compound & space group & system & theory & remark & result \\
\hline
A15 V$_{3}$Ir & - & applied [001]–[110] shear of +1.5% & PET-OMat-S (machine-learned potential) & doubtful: the differences between the cells may be largely numerical noise or rounding; without LO-TO splitting & highest Γ-point phonon frequency 332 cm⁻¹ \\
cubic Nb1 Ru4 Sc1 & F$\bar{4}$3m, cubic & at the lattice parameters of ScNbCo$_{4}$ & PBEsol+SOC & - & average DOS within approximately ±0.2 eV of the Fermi level 0.917 states/eV per atom \\
tetragonal Co1 Ti2 & I4/mmm, tetragonal & - & HSE06 & - & lowest Γ-point phonon frequency excluding acoustic modes (imaginary reported as negative) 229.2 cm⁻¹ \\
tetragonal ordered Ga$_{0.2}$Al$_{0.8}$P & I$\bar{4}$m2, tetragonal & - & GFN1-xTB (tight binding) & - & polycrystalline shear modulus in the Voigt-Reuss-Hill approximation 37.41 GPa; aggregate Young's modulus Y (VRH) 94.60 GPa; single-crystal elastic constant C11 124.2 GPa; single-crystal elastic constant C12 27.08 GPa; single-crystal elastic constant C13 49.99 GPa; single-crystal elastic constant C33 99.96 GPa \\